## CuAl (P4/mmm, no. 123), (110) face, 6.2 Å film
PET-OMat-S (machine-learned potential) results
surface energy: 1.20 J/m²

## Ti₂TaAl₃ (Pmmm, no. 47), (110) face, 4.6 Å film
RPBE results
remark: doubtful: it includes the strain energy of another functional's geometry
surface energy: 1.78 J/m²

## WC-type VN (P6̄m2, no. 187), (112̄0) face, 6.9 Å film
PBE results
surface energy: 3.20 J/m²

## tetragonal SiS2 (I-42d), (110) surface, 9.5 Å film
PBE+D3 results
remark: doubtful: it includes the strain energy of another functional's geometry
surface energy: 0.71 J/m²

## FeNiSi₂ (P2₁, no. 4), (100) face, 4.5 Å film
PET-OMat-S (machine-learned potential) results
surface energy: 1.55 J/m²

## W2Mo (Cmmm), (100) surface, 9.0 Å film
EAM (force field) results
surface energy: 2.43 J/m²

## Ti₃CrCN₃ (Cm, no. 8), (010) face, 7.5 Å film
PBEsol results
surface energy: 2.98 J/m²

## Li3Cl2I (I4/mmm), (100) surface, 5.8 Å film
PBEsol results
remark: doubtful: the cell's symmetry or starting geometry may have kept it from a lower structure
surface energy: 0.27 J/m²

## Ti₅MoN₆ (C2/m, no. 12), (100) face, 8.9 Å film
PBEsol results
surface energy: 2.79 J/m²

## Sc₂AlN₃ (P3̄m1, no. 164), (101̄0) face, 5.4 Å film
LDA results
remark: doubtful: it includes the strain energy of another functional's geometry
surface energy: 2.76 J/m²

## InAuPdSn (P3m1, no. 156), (112̄0) face, 4.2 Å film
r²SCAN results
remark: doubtful: it includes the strain energy of another functional's geometry
surface energy: 0.83 J/m²

## α-LiGaO₂ (R3̄m, no. 166), (112̄0) face, 8.7 Å film
optB88-vdW results
remark: doubtful: it includes the strain energy of another functional's geometry
surface energy: 1.82 J/m²